Simulation summary

orthorhombic Mo$_{3}$Na$_{2}$Ni$_{2}$O$_{12}$ (#19) | r2SCAN+U (remark: the magnetic order is undecided) | largest site-resolved magnetic moment 1.70 μ_B | magnetic polarization J 0.00 T | ferromagnetic stabilization energy relative to the lowest competing magnetic order -2 meV per magnetic atom
monoclinic Mg$_{2}$NiO$_{3}$ (#12) | r2SCAN+U | largest site-resolved magnetic moment 1.69 μ_B | magnetic polarization J 0.00 T | ferromagnetic stabilization energy relative to the lowest competing magnetic order -2 meV per magnetic atom
rhombohedral F$_{12}$NiV$_{2}$ (#148) | optB86b-vdW (remark: the magnetic order is undecided) | largest site-resolved magnetic moment 1.66 μ_B | magnetic polarization J 0.13 T | ferromagnetic stabilization energy relative to the lowest competing magnetic order -2 meV per magnetic atom
trigonal LiN$_{4}$Ta$_{2}$Ti (#164) | r²SCAN | largest site-resolved magnetic moment 0.04 μ_B | magnetic polarization J 0.04 T | Fermi-level spin polarization magnitude 26 %
cubic CaMn$_{3}$O$_{4}$ (#221) | r2SCAN+U | largest site-resolved magnetic moment 4.29 μ_B | magnetic polarization J 0.00 T | ferromagnetic stabilization energy relative to the lowest competing magnetic order -49 meV per magnetic atom
rhombohedral Cr$_{2}$Mo$_{3}$O$_{12}$ (#167) | r2SCAN+U | largest site-resolved magnetic moment 2.36 μ_B | magnetic polarization J 0.00 T | ferromagnetic stabilization energy relative to the lowest competing magnetic order -10 meV per magnetic atom
cubic CrCu$_{3}$S$_{4}$ (#215) | r²SCAN | largest site-resolved magnetic moment 1.35 μ_B | magnetic polarization J 0.07 T | Fermi-level spin polarization magnitude 100 % | ferromagnetic stabilization energy relative to the lowest competing magnetic order 29 meV per magnetic atom
tetragonal Cr$_{2}$O$_{6}$Pd (#136) | r²SCAN | largest site-resolved magnetic moment 1.66 μ_B | magnetic polarization J 0.00 T | Fermi-level spin polarization magnitude 0.00 % | ferromagnetic stabilization energy relative to the lowest competing magnetic order -6 meV per magnetic atom
Na4Mn11O24 (C2/m) | r2SCAN+U (remark: the magnetic order is undecided) | largest site-resolved magnetic moment 2.68 μ_B | magnetic polarization J 0.81 T | ferromagnetic stabilization energy relative to the lowest competing magnetic order 0.0 meV per magnetic atom
monoclinic Ir$_{2}$Pt$_{2}$RhV (#12) | r²SCAN | largest site-resolved magnetic moment 0.56 μ_B | magnetic polarization J 0.00 T | Fermi-level spin polarization magnitude 0.00 % | ferromagnetic stabilization energy relative to the lowest competing magnetic order -6 meV per magnetic atom
tetragonal Ba$_{6}$O$_{8}$Ru (#139) | r²SCAN (remark: the magnetic order is undecided) | largest site-resolved magnetic moment 1.10 μ_B | magnetic polarization J 0.08 T | Fermi-level spin polarization magnitude 92 % | ferromagnetic stabilization energy relative to the lowest competing magnetic order 0.0 meV per magnetic atom
rhombohedral Al$_{10}$Gd$_{12}$Mg$_{3}$O$_{48}$Si$_{6}$ (#148) | r²SCAN (remark: the magnetic order is undecided) | largest site-resolved magnetic moment 6.86 μ_B | magnetic polarization J 0.00 T | ferromagnetic stabilization energy relative to the lowest competing magnetic order -1 meV per magnetic atom